CoPd₂ [I4/mmm, no. 139] was studied in r²SCAN, where its electrons per atom (filled shells, Co 3d) equals 7.6, its band centre from the Fermi level (filled shells, Co 3d) equals -2.80 eV, its electrons per atom (filled shells, Pd 4d) equals 9.3 and its band centre from the Fermi level (filled shells, Pd 4d) equals -2.97 eV.

Within r²SCAN+rVV10, TlCaInSe₃ [Cmcm, no. 63] is found to have an electrons per atom (filled shells, Se 4p) of 4.8 and a band centre from the valence band top (filled shells, Se 4p) of -1.77 eV.